First-principles data

| Compound | Space group | Functional | Lowest optical phonon at the zone centre (negative if imaginary) [cm⁻¹] |
|---|---|---|---|
| Na2LiGaI4 | I4/mmm | WC | -30.96 |